{"formula": "Bi2Sb2Se3TeS2", "sg": "Pm", "xc": "DFT (PBE)", "remark": "doubtful: it includes the strain energy of another functional's geometry", "alloy formation enthalpy from the R3m parent compounds Bi2Sb2Se3Te3 and Bi2Sb2Se3S3 [meV per atom]": 3.688}